crystal	method	result
R-3m MgCN2(11-20) on P3221 SiO2(10-10), fit 2	r2SCAN+rVV10 with HSE06 band edges	valence band offset Ev(MgCN2) − Ev(SiO2) 3.33 eV; conduction band offset Ec(MgCN2) − Ec(SiO2) 0.492 eV
Ag3PS4(100)/KYS2(0001) heterojunction	r2SCAN+rVV10 with HSE06 band edges	valence band offset Ev(Ag3PS4) − Ev(KYS2) -0.678 eV; conduction band offset Ec(Ag3PS4) − Ec(KYS2) -1.63 eV